Calculated properties

gaseous Si(NMe2)3(acac), acac: acetylacetonato; PBE0-D3(BJ); dipole moment 4.45 D; energy of the highest occupied molecular orbital -6.39 eV; computed H-L gap 5.47 eV; E_ZPVE 951.5 kJ/mol; S°(298 K) 666 J/(mol K); strongest IR band position (harmonic) 1648 cm^-1
gaseous W(HCOO)Cl5; ωB97X-D3(BJ); dipole moment 0.98 D
gaseous SiH2(CO), name: carbonyldihydridosilicon; ωB97M-V without VV10//ωB97X-D3(BJ); dipole moment 0.73 D
gaseous Be2B4H16, the dimer of Be(BH4)2, from the crystal with space group I41cd, 8 formula units per primitive cell; rev-vdW-DF2; dipole moment 1.78 D; harmonic wavenumber of the lowest-frequency vibrational mode 70 cm^-1